{"formula": "BaMgIrO6", "sg": "P312, no. 149", "xc": "DFT-HSE06", "maximum absolute local magnetic moment on Ir (atomic-sphere integration) [μ_B]": 0.36, "maximum absolute local magnetic moment on O (atomic-sphere integration) [μ_B]": 0.19}
{"formula": "NaMnCl5", "sg": "C2/c, no. 15", "xc": "DFT-HSE06", "maximum absolute local magnetic moment on Mn (atomic-sphere integration) [μ_B]": 3.22, "maximum absolute local magnetic moment on Cl (atomic-sphere integration) [μ_B]": 0.16}
{"formula": "TlFeBr4", "sg": "I41/amd, no. 141", "xc": "DFT-HSE06", "maximum absolute local magnetic moment on Fe (atomic-sphere integration) [μ_B]": 3.92, "maximum absolute local magnetic moment on Br (atomic-sphere integration) [μ_B]": 0.13}
{"formula": "Bi2MgIrO6", "sg": "P21/c, no. 14", "xc": "DFT-HSE06", "maximum absolute local magnetic moment on Ir (atomic-sphere integration) [μ_B]": 0.50}
{"formula": "ZnCoFe4O8", "sg": "F-43m, no. 216", "xc": "DFT-HSE06", "maximum absolute local magnetic moment on Fe (atomic-sphere integration) [μ_B]": 4.05, "maximum absolute local magnetic moment on Co (atomic-sphere integration) [μ_B]": 2.46, "maximum absolute local magnetic moment on O (atomic-sphere integration) [μ_B]": 0.30}
{"formula": "K2Ir3O9", "sg": "I23, no. 197", "xc": "DFT-HSE06", "maximum absolute local magnetic moment on Ir (atomic-sphere integration) [μ_B]": 0.76, "maximum absolute local magnetic moment on O (atomic-sphere integration) [μ_B]": 0.19}
{"formula": "C5H6NO7V3", "sg": "P21, no. 4", "xc": "DFT-HSE06", "maximum absolute local magnetic moment on V (atomic-sphere integration) [μ_B]": 0.67}
{"formula": "Yb2NiRuO6", "sg": "C2/m, no. 12", "xc": "DFT-HSE06", "maximum absolute local magnetic moment on Ni (atomic-sphere integration) [μ_B]": 1.67, "maximum absolute local magnetic moment on Ru (atomic-sphere integration) [μ_B]": 1.14, "maximum absolute local magnetic moment on Yb (atomic-sphere integration) [μ_B]": 0.98}
{"formula": "NaCe2Br6", "sg": "P-31m, no. 162", "xc": "DFT-HSE06", "maximum absolute local magnetic moment on Ce (atomic-sphere integration) [μ_B]": 1.25}
{"formula": "K2IrH6", "sg": "Fm-3m", "xc": "DFT-HSE06", "maximum absolute local magnetic moment on Ir (atomic-sphere integration) [μ_B]": 0.42}
{"formula": "CoSnSb", "sg": "Pmn21, no. 31", "xc": "DFT-HSE06", "maximum absolute local magnetic moment on Co (atomic-sphere integration) [μ_B]": 1.34}
{"formula": "Li4Mn3V(PO4)4", "sg": "Pm, no. 6", "xc": "DFT-HSE06", "maximum absolute local magnetic moment on Mn (atomic-sphere integration) [μ_B]": 4.25, "maximum absolute local magnetic moment on V (atomic-sphere integration) [μ_B]": 2.29}
{"formula": "Cs2TlRuF6", "sg": "Fm-3m", "xc": "DFT-HSE06", "maximum absolute local magnetic moment on Ru (atomic-sphere integration) [μ_B]": 0.66}
{"formula": "Bi2FeF11", "sg": "Ibam", "xc": "DFT-HSE06", "maximum absolute local magnetic moment on Fe (atomic-sphere integration) [μ_B]": 4.03, "maximum absolute local magnetic moment on F (atomic-sphere integration) [μ_B]": 0.11}
{"formula": "NiNpSn2O8", "sg": "Cmmm", "xc": "DFT-HSE06", "maximum absolute local magnetic moment on Ni (atomic-sphere integration) [μ_B]": 1.73, "maximum absolute local magnetic moment on Np (atomic-sphere integration) [μ_B]": 1.02}
{"formula": "Sr2CoSbO6", "sg": "C2/m, no. 12", "xc": "DFT-HSE06", "maximum absolute local magnetic moment on Co (atomic-sphere integration) [μ_B]": 3.07, "maximum absolute local magnetic moment on O (atomic-sphere integration) [μ_B]": 0.13}